Calculations on In2Al2Te5S (space group Cm) with MACE-MPA-0+D3(BJ) (machine-learned potential) yield a bulk modulus of 29 GPa. With r2SCAN+D3(BJ), we obtain for Sb4Te3SeBr4 (space group P3m1, trigonal) a bulk modulus of 23 GPa. Calculations on KGeVCl6 (space group P312, trigonal) with PBEsol yield a bulk modulus of 18 GPa. With PBEsol, we obtain for TiCoSi (space group P21/m) a bulk modulus of 196 GPa. With SevenNet-l3i5 (machine-learned potential), we obtain for HfTiNi2GaBi (space group Fdd2, orthorhombic) a bulk modulus of 116 GPa. Calculations on Ti3Te (space group Pm-3n) with PBEsol yield a bulk modulus of 129 GPa. With PBEsol, we obtain for CdInSbSe (space group R3m) a bulk modulus of 45 GPa. With PBEsol, we obtain for A15 W3Si (space group Pm-3n, cubic) a bulk modulus of 297 GPa.